Simulation summary

| Formula | System | Theory | ⁷Li Fermi contact coupling A_iso [MHz] | ⁷Li dipolar hyperfine coupling T (A∥ = a_iso + 2T) [MHz] | CQ(⁷Li) [MHz] | Spin density integrated over the atom's Voronoi cell [electrons] |
|---|---|---|---|---|---|---|
| monoclinic Ga2O3 | calcium–lithium complex (Ca_Ga–Li_Ga), charge -2, spin 1/2, on the Ga site with 4 O at a mean 1.84 Å and the Ga site with 6 O at a mean 2.00 Å, about C1 symmetry, nucleus: Li with 4 O at 1.84 to 1.95 Å, part of the defect, 1.95 Å from the atom with the most spin | r2SCAN on HSE06 geometries | -3.46 | 3.03 | -0.17 | -0.001 |